Calculated properties

At the PET-MAD-S 1.6 (machine-learned potential) level, BaGeS<sub>2</sub> in Pm, monoclinic shows a ΔE<sub>f</sub> of -1.41 eV atom⁻¹. At the DFT-PBEsol level, SnHg<sub>4</sub>S<sub>4</sub>Te in R3m, rhombohedral shows a ΔE<sub>f</sub> of -0.14 eV atom⁻¹. At the WC level, Cu<sub>2</sub>Y<sub>2</sub>Sn<sub>2</sub>As<sub>3</sub>P in Cm, monoclinic (remark: doubtful: it includes the strain energy of another functional's geometry) shows a ΔE<sub>f</sub> of -0.61 eV atom⁻¹. According to DFT-r2SCAN, GaInCu<sub>2</sub>Se<sub>2</sub>S<sub>2</sub> in Fmm2, orthorhombic has a ΔE<sub>f</sub> of -0.62 eV atom⁻¹.